| compound | space group | system | theory | remark | result |
|---|---|---|---|---|---|
| tetragonal LaPt$_2$B$_2$C | I4/mmm, No. 139 | N$_{C}$, sublattice concentration 1/5 | r2SCAN+SOC | - | D(E) averaged from about 0.4 eV below to about 0.4 eV above E$_F$ 0.329 states/eV per atom |
| Ir3RhCo4 | R3m | (11-20) surface, 6.6 Å film | DFT (PBEsol) | - | D(E) averaged from about 0.2 eV below to about 0.2 eV above E$_F$ 1.325 states/eV per atom; spin polarisation near the Fermi level -26.18 %; highest spin moment of any atom 1.886 μB |
| trigonal AuCu$_5$Sn$_3$Bi$_3$ | P3m1, No. 156 | neutral Au$_{Sn}$ (site 2 of 3), 36-atom supercell, referenced to the pure elements | HSE06 hybrid DFT | doubtful: it includes the strain energy of another functional's geometry | defect formation energy 0.4 eV |
| orthorhombic LaCoAl(100) slab | Pbcm, No. 57 | film 11.1 angstroms in thickness | DFT (PBEsol) | - | work function 2.4 eV |
| cubic KNa$_3$Nb$_4$O$_{12}$ | Im$\bar{3}$m, No. 229 | - | DFT (PBEsol) | - | volume 12 Å³ per atom |
| NiAgCu2 | R-3m | - | PET-OMat-S (machine-learned potential) | - | C$_{44}$ 39.28 GPa; polycrystalline Poisson's ratio ν (Hill average) 0.345; longitudinal wave speed c$_L$ in a polycrystal 4.629 km s⁻¹; transverse sound velocity v$_t$ of the polycrystalline aggregate 2.252 km s⁻¹; elastic Debye temperature θ$_D$ 319.4 K |
| PbFCl-type CeOCl | P4/nmm, No. 129 | - | PBEsol+U | - | highest spin moment of any atom 0.986 μB |
| HfWO4 | I41md | (110) surface, 9.6 Å film | r2SCAN meta-GGA | - | valence band maximum below the vacuum level 4.4 eV |
| ZrTi2MoZn2 | Cmmm | - | optB88-vdW | doubtful: it includes the strain energy of another functional's geometry | E$_f$ -0.2 eV per atom |
| trigonal GeSb$_4$STe$_6$ | P$\bar{3}$m1, No. 164 | Pb$_{Sb}$ (next to 6 Te), sublattice concentration 1/12 | DFT-LDA | - | theoretical occupied-unoccupied gap 0.000 eV |
| tetragonal LaVO$_4$(001) slab | I4$_1$/a, No. 88 | film 5.9 angstroms in thickness | HSE06 hybrid DFT | - | valence band maximum below the vacuum level 7.9 eV |
| monoclinic MnRuBi$_4$ | P2/m, No. 10 | - | r2SCAN meta-GGA | - | magnetic moment per atom 0.7 μ_B/atom |